[HSE06 momentum matrix elements and transition energies] impurity atom of strontium in the Al30Ga6N36 lattice: electron capture coefficient (radiative) = 0.184 10⁻¹³ cm³/s
[HSE06 momentum matrix elements and transition energies] impurity atom of mercury in the Al18Ga18N36 lattice: electron capture coefficient (radiative) = 0.659 10⁻¹³ cm³/s
[HSE06 momentum matrix elements and transition energies] impurity atom of mercury in the Al17Ga13In6N36 lattice: electron capture coefficient (radiative) = 0.421 10⁻¹³ cm³/s
[HSE06 momentum matrix elements and transition energies] impurity atom of carbon in the Al27Ga3In6N36 lattice: electron capture coefficient (radiative) = 0.373 10⁻¹³ cm³/s